{"compound": "TbCoGe", "space_group": "Pnma", "method": "r2SCAN", "G-modulus [GPa]": 58.0, "elastic modulus [GPa]": 138, "Poisson's coefficient ν": 0.19, "density [g/cc]": 9.03, "bulk modulus under hydrostatic loading [GPa]": 73.2, "universal anisotropy index A^U": 0.58}